crystal  symmetry  system  method  remark  result
amorphous InGaZnO4  -  O atom (bonded to 3 In and 1 Zn; 3.75 Å from the defect) at interstitial H (charge +1; as a hydroxyl; nearest metals In at 2.5 Å, Ga at 2.6 Å, Ga at 2.7 Å, Zn at 2.7 Å and In at 3.0 Å)  DFT (r2SCAN)  not checked against measurements; a learned potential made the glass; without the cell's charged background, about 0.2 eV higher per unit of positive charge; with the core hole its sign may differ  initial-state O 1s core-level binding energy shift relative to the O average in the defect-free film 0.11 eV; initial-state O 1s core-level shift (CLS) from the same atom's binding energy in the pristine structure 0.03 eV
reactant complex of the gas-phase reaction HfCpCl3 + Si(OH)(NH2)3 → Hf(OSi(NH2)3)CpCl2 + HCl  -  singlet; second reactant: a molecular model of a silanol on nitride; surface modeled: silicon nitride  ωB97X-D3(BJ)  -  ΔS with respect to the free reactants at 298 K and 1 bar -220.7 J/(mol K); Hf–N bond length (additional bond between the reactants) 2.37 angstrom; MBO(Hf–N) for the additional bond between reactants 1 and 2 0.43; Hirshfeld fragment charge (first reactant) -0.33 e
the aqueous cleavage of the In-P bond of InCl2(H2O)-PH2 (a cluster model of InP) by H3PO4  -  3 further explicit waters, etchant at 1 mol/L, a path on which the metal first binds the new group  ωB97M-V/C-PCM//B3LYP-D4  this method missed its lab check; includes the metal's uptake of water; the metal may hold too few waters  G_rel of the reactant complex (RC) at 25 °C, with the infinitely separated reactants set to zero 11.7 kJ/mol; Gibbs free energy of the first transition state (In-O bond formation) relative to the separated reactants at 25 °C 21.2 kJ/mol; ΔG(INT1) at 25 °C relative to separated reactants (scissile bond intact, incoming non-water ligand coordinated to the metal) -14.0 kJ/mol; ΔG‡ of TS2 (2 H transfers) measured from the separated reactants at 25 °C 50.9 kJ/mol; Gibbs free energy of the second intermediate (bond intact, new non-water ligand on the metal) relative to the separated reactants at 25 °C -29.3 kJ/mol; ΔG(separated reactants → In-P cleavage TS3) at 25 °C 2.4 kJ/mol
one adsorbed Co atom on the bare (10-10) surface of AlN  -  -  r2SCAN+rVV10  this method missed its lab check on barriers; functionals disagree on its spin  lowest hopping diffusion barrier 0.342 eV; second-lowest directional hopping barrier for surface diffusion 1.262 eV
TaRuSi  Ima2  at the r2SCAN equilibrium geometry, lattice constants ordered c < a < b  PBEsol + Boltzmann transport with a constant mean free path  the same calculation in r2SCAN missed its lab check; so anisotropic that a polycrystal's value can lie far from the mean  apparent carrier concentration from the magnitude of the mean Hall coefficient at 295 K 0.702 ×10²² cm⁻³; μ_Hall/ℓ (T = 295 K, MFP ℓ in nm) 3.53 cm²/Vs
reaction Ni(CH3N(CH3)CHCH(CH3)O)* → Ni* + CH3N(CH3)CHCH(CH3)O* on Ni/Si-terminated NiSi(111)  -  -  r2SCAN+rVV10//rev-vdW-DF2  this method puts whole depositions too far uphill  reaction energy at infinite separation of the adsorbed species -0.19 eV
Hf0.5Zr0.5O2:Gd (Pca2₁, 12.5% cation-site substitution, 3.12% of O sites vacant for charge balance)  -  zero pressure, single Hf14Zr14Gd4O62 SQS realization, uniform (no nucleation or domain walls) switching via Pbcm with through-plane O displacement past the cations  r2SCAN+rVV10  not checked against measurements  polarization reversal barrier 163.7 meV per formula unit; reaction energy of polarization switching, E_final − E_initial, without dopant rearrangement 26.0 meV per formula unit; P_s = ΔP/2 along the c axis 69.7 μC cm⁻²
a Zn vacancy with added 2 H near the interface of amorphous HfO2 on amorphous InGaZn4O7  -  2.2 Å into the amorphous InGaZn4O7 from interface 1  HISS  one site in one model; the passivant doesn't stay bonded at the defect; the defect moves or rebonds away from this site; includes a wider rearrangement of the stack; the same calculation in HSE06 missed its lab check  defect level (+4/+3) above E_V of a-InGaZn4O7 1.00 eV; defect level (+3/0) above E_V of a-InGaZn4O7 1.99 eV
gaseous tris(acetylacetonato)cobalt (Co(acac)3)  -  C atom (bonded to H and 2 C; one of 3 alike), isolated molecule  r2SCAN on r2SCAN+rVV10 geometries  -  Bader charge on C in the ground state 0.03 e; net Bader charge of the core-ionized carbon atom, core-hole charge included -1.28 e
P substituting for Si at the (211) twin boundary in C11b MoSi2  -  substituting for Si 3.4 Å from the boundary plane, one solute atom per 0.85 nm²  DFT (r2SCAN)  not checked against measurements  bulk-to-segregation-site energy difference for the solute, substitutional in bulk MoSi2 as reference (negative = exothermic segregation) -0.07 eV
elementary step N2H4* → NH2NH* + H* on Cl-covered Mo(110) with 8.9 preadsorbed Cl atoms per nm²  -  supercell area of 1.12 nm²  rev-vdW-DF2  the barrier may be too high, as the path starts above the reactants' lowest state; the layer rearranges into a higher form than its reference, and a lower one may exist  length of the breaking N-H bond in the transition state 1.34 angstrom; modulus of the imaginary harmonic frequency of the transition structure on a rigid slab 1275 cm^-1; net Bader charge on the adsorbate in the activated complex -0.26 e; ΔZPE‡ (forward) -0.20 eV
amorphous In-Ga-Zn-O (In:Ga:Zn = 2:1:1)  -  O atom (bonded to 1 In, 2 Ga and 1 Zn at 1.86 to 2.36 Å), pristine structure from quench run 4  r2SCAN with semicore states  such values missed their lab check; a learned potential made the glass  NQCC C_Q for ¹⁷O -2.95 MHz
pyridine adsorbed on bare Ge(100), with buckled dimers (p(2×2))  -  intact molecule, surface coverage 0.78 nm^-2  HSE06-D3//r2SCAN+rVV10  the same calculation in r2SCAN+rVV10 missed its lab check  binding energy to the surface (negative if bound) -1.56 eV
conversion of Ta(CH3C(CH2)CH3)F4* to TaF4* plus CH3C(CH2)CH3* on the Al3Ta(110) slab terminated by aluminum  -  -  RPBE//rev-vdW-DF2  this method puts whole depositions too far uphill  reaction energy at infinite separation of the adsorbed species -0.07 eV
methylated amorphous SiO2 with 2.8 × 10¹⁴ Si-CH3/cm² and 1.4 × 10¹⁴ OH/cm² (SiOCH model)  -  reaction O-[C3H9Si]* + Hf(NMe2)4 → O-Hf(NMe2)3* + [C3H9Si]NMe2 (Hf(NMe2)4 = tetrakis(dimethylamido)hafnium) at a full inhibitor layer of (dimethylamino)trimethylsilane (bound by SiMe3(NMe2) + H* → SiC3H9* + C2H7N; 0.7 per nm²), 1.45 nm² periodic slab, gas held at 10 Pa  transition-state theory on r2SCAN+rVV10  not checked against measurements; an unconfirmed saddle; one patch of a glass that a learned potential made; the slab may have a lower form; with estimated vibrations  log10 of the net turnover frequency in s⁻¹ at 150 °C, neglecting competing reactions -13.0; log10 of the net turnover frequency in s⁻¹ at 250 °C, neglecting competing reactions -11.5; log10 of the net turnover frequency in s⁻¹ at 350 °C, neglecting competing reactions -10.5
gaseous WCl2Br2⁺  -  doublet, cation of: dibromodichlorotungsten  ωB97X-D3(BJ)  -  centre-to-ligand W–Cl distance 2.178 angstrom; centre-to-ligand W–Br distance 2.313 angstrom; Br–W–Br angle 111 deg; Br–W–Cl valence angle 107 deg; Cl–W–Cl angle 117 deg
hydrogenated amorphous SiCN with 21 atomic percent hydrogen (simulated as Si46N32C26H28)  -  reaction Si-C + H2O → Si-OH + H-C of one molecule with one Si-C bond, at the TS, single site selected for low E_TS, initial d(Si–C) = 1.92 Å, attacked Si bonded to 2 N + 2 C, leaving C to 1 H + 3 Si at θ = 84°, 111°, 113° from this bond  r2SCAN+rVV10  the glass is a bond-switching model; other bonds change too; the highest of 2 saddles; a higher saddle may lie on the way  Bader charge on the attacked Si atom 3.00 e; net atomic charge of the leaving C from Bader analysis -1.99 e; AIM charge on the oxygen atom from the reactant molecule -1.49 e; Bader charge on the transferred H atom 0.63 e
CH3N* → CH2N* + H* on C49 TiSi2(021) (Si-terminated, a < c < b setting)  -  -  harmonic transition-state theory on rev-vdW-DF2  this method missed its lab check on barriers  log10 of the forward rate constant in s⁻¹ at 200 °C 4.4; log10 of the forward rate constant in s⁻¹ at 300 °C 5.8; log10 of the forward rate constant in s⁻¹ at 400 °C 6.9; 300 °C reverse rate constant per site at unit coverages, log10(k/s⁻¹) 7.2
substrate-free film comprising 5 (111) cation planes of the cubic ZrO2 crystal (P-43m)  -  45 Å² surface cell, 2 H2O added to each of the top and bottom faces  r2SCAN+rVV10  not checked against measurements; the film left that phase as it relaxed, and what it became depends on the search; sensitive to the arrangement of H  average Bader charge per cation in cation layer 1 from the higher-E_vac surface 2.67 e; average Bader charge per cation in cation layer 2 from the higher-E_vac surface 2.68 e; average Bader charge per cation in cation layer 3 from the higher-E_vac surface 2.69 e; average Bader charge per cation in cation layer 4 from the higher-E_vac surface 2.69 e; average Bader charge per cation in cation layer 5 from the higher-E_vac surface 2.67 e
hydroxylated β-Ga2O3(010), with 5.8 terminal OH and 5.8 bridging OH per nm²  -  etch step HCl(g) → Cl (on 1 Ga) + H (on 1 OH) (HCl splitting its H-Cl bond, starting over Ga and O), 1.37 nm² cell  HSE06-D3(BJ)//r2SCAN+rVV10  not checked against measurements  E_ads of the reactant (negative if bound) -0.30 eV; E_rxn (product minus isolated reactants) -1.08 eV; energy of the same dissociation (from the separated reactants to its lowest product found, which may be bonded otherwise than in the equation) -1.30 eV
Cu(111) (clean surface)  -  Br atom (bonded to 3 Cu of the surface) of reacted SiBr4 (split into Br3Si (on Cu) and Br (on Cu)), adsorbed at a surface density of 1.14 × 10¹⁴ per cm²  RPBE ΔSCF on r2SCAN+rVV10 geometries  its lab check passed, but had no case like this; other products may be lower  Br 3d5/2 XPS peak position on a Fermi-referenced binding-energy scale calibrated with one measured line 68.82 eV
monoclinic P21/c ZrO2 with 12.5% cation-site Sm doping and 3.12% of O sites vacant for charge compensation  -  σ = 0, single SQS configuration, Zr28Sm4O62  hybrid DFT (HSE06)  not checked against measurements  shortest cell edge in the pseudocubic setting 5.205 angstrom; intermediate edge length of the pseudocubic cell 5.239 angstrom; longest pseudocubic lattice constant 5.358 angstrom
SiF4 adsorbed on Si-terminated IrSi(011) (axes b < a < c)  -  -  rev-vdW-DF2  -  change in zero-point vibrational energy (ZPVE) upon adsorption 0.02 eV; total net Bader charge summed over the adsorbate atoms -0.06 e; adsorption-induced work function change at a coverage of one adsorbate per 1.57 nm² 0.00 eV; top harmonic vibrational frequency of the adsorbed species 977 cm^-1
diffusion of B along the Σ3 (111) symmetric tilt grain boundary with a [1-10] tilt axis in bcc W  -  -  DFT (r2SCAN)  this method missed its lab check  relative stability of substitutional B (energy above the lowest-energy B state there) 1.48 eV; energy of interstitial B above the most favourable B configuration there 0.00 eV
Hf0.5Zr0.5O2:Sc (Pca2₁, 6.25% cation-site substitution, 1.56% of O sites vacant for charge balance)  -  epitaxial constraint: polar phase (001), biaxial strain +3%, orientation of lowest energy for this phase, 1 SQS, Hf15Zr15Sc2O63  DFT (LDA)  not checked against measurements  shortest cell edge in the pseudocubic setting 4.895 angstrom; intermediate edge length of the pseudocubic cell 5.146 angstrom; longest pseudocubic lattice constant 5.343 angstrom
gas-phase dissociative electron attachment e⁻ + SbH2(SiMe3) → SbH2⁻ + SiMe3  -  -  r2SCAN-D4//ωB97X-D3(BJ)  not checked against measurements  0 K thermochemical threshold energy 1.17 eV
Si(100)-2×1 saturated with one OH and one H per dimer (OH groups aligned on one side of the row)  -  band of the symmetric C-H stretch of CH3 bonded to N (3 modes per cell) at the reacting site after the step O-H* + Hf(NEtMe)4 → O-Hf(NEtMe)3* + HNEtMe, 1.2 nm² surface cell  rev-vdW-DF2  not checked against measurements; the product may have lower forms  IR intensity per cell with the field normal to the surface 96 km/mol
a free-standing (-111) film of 5 cation layers cut from monoclinic (P21/c) HfO2  -  with 1 HCl taken up on each face per 44 Å² cell  r2SCAN+rVV10  not checked against measurements  mean cation–OH bond distance for 2-fold coordinated OH at the surface 2.15 angstrom; mean QTAIM charge of surface OH with 2 nearest-neighbour cations -0.67 e
Al2Lu  Fd-3m  chemical (antisite) disorder, long-range order parameter S = 0.01, with 1 fully ordered and 0 fully disordered  DFT (PBEsol)  the lattice partly rebuilt itself on relaxing; a cell changed shape, which a film might not allow  r.m.s. atomic displacement √⟨u²⟩ relative to the lattice sites 1.3 angstrom; largest principal strain against the perfect crystal at equal volume (in any cell, uncertain by up to 2 points) 6.8 %
gaseous ZrEtCl⁺  -  cation of: chloro(ethyl)zirconium  ωB97M-V//ωB97X-D3(BJ)  -  ground state multiplicity M 2
gas-phase dissociation YCl2(OEt) → YCl(OEt) + Cl  -  -  r2SCAN-D4//ωB97X-D3(BJ)  not checked against measurements  bond dissociation energy at 0 K 5.28 eV
gas-phase dissociation HfMe(NMe2)⁺ → Hf(NMe2) + CH3⁺  -  -  ωB97M-V//ωB97X-D3(BJ)  not checked against measurements  dissociation energy at 0 K 6.57 eV